Simulation summary

crystal, space group, case, theory, density of states within about 0.2 eV of the Fermi level [states/eV per atom]
HfZrN, Cmmm, on the lattice of HfTiN, DFT-PBE, 0.470